Task: estimate the r2SCAN result for the (110) surface of TiNiCuAl (F-43m) (6.2 Å film).
Answer: work function 4.37 eV

Task: estimate the PBEsol result for TaNbAu (P4/nmm, #129).
Answer: mean density of states in a window of roughly ±0.4 eV centred on EF 0.713 states/eV per atom and ΔH_mix relative to Nb2Au (P4/nmm) and Ta2Au (P4/nmm) -2.188 meV per atom

Task: estimate the HSE06 result for the (010) Au3Ag2CuIn2 surface (Cm, #8) (film 6.0 angstroms in thickness).
Answer: mean density of states in a window of roughly ±0.2 eV centred on EF 0.271 states/eV per atom

Q: What does vdW-DF-cx give for the (100) surface of Ti4Mo (P21/m) (8.9 Å film) (remark: doubtful: it includes the strain energy of another functional's geometry)?
A: The surface energy per unit area is 2.48 J/m^2.

Task: estimate the PBEsol result for a gallium substitutional on indium in Ag2In2Se3Te (C2, #5) (1/8 substitution).
Answer: energy of substitution -0.08 eV

Q: What does r2SCAN give for Rb2HgGeSe4 (I-4, #82)?
A: The calculated Eg^dir is 1.454 eV.

Q: What does HSE06 give for Ta4W2Mo3 (P-3m1, #164)?
A: The formation energy is -0.16 eV/atom.

Q: What does LDA give for the (100) Ru5Rh surface (C2/m, #12) (film 14.1 angstroms in thickness) (remark: doubtful: it includes the strain energy of another functional's geometry)?
A: The surface energy per unit area is 3.70 J/m^2.

Q: What does AM05 give for a bismuth substitutional on vanadium in vanadium disilicide (P3212, #153) (1/9 substitution) (remark: doubtful: it includes the strain energy of another functional's geometry)?
A: The energy of substitution is 7.17 eV.

Task: estimate the BLYP+D3(BJ) result for a silicon substitutional on antimony (site 1 of 3) in In2Ga3AlSb6 (P-4m2, #115) (1/12 substitution).
Answer: calculated occupied-unoccupied gap 0.000 eV

Q: What does HSEsol give for CaAuBiSe3 (P21/m)?
A: The calculated Eg^dir is 0.584 eV.

Task: estimate the r2SCAN result for Bi substituting for Ca in CsCaHF2 (P4/mmm) (1 in 6).
Answer: energy of substitution 6.52 eV

Q: What does HSEsol give for Rh substituting for Sn in SrSnO3 (Imma) (12.5% Rh)?
A: The calculated occupied-unoccupied gap is 1.723 eV, the total magnetization of the cell is 1 Bohr magnetons and the largest atomic spin magnetic moment is 0.643 Bohr magnetons.

Q: What does PET-MAD-S 1.6 (machine-learned potential) give for YAl5N6 (P2/m, #10)?
A: The formation energy is -1.39 eV/atom.

Q: What does PBEsol give for TiFeH (Pmma, #51)?
A: The volume per atom is 9.1 A^3/atom.

Q: What does PBEsol give for a thallium substitutional on indium (10-fold site) in Sr3In11 (C2/m, #12) (1/22 substitution)?
A: The energy of substitution is 0.12 eV.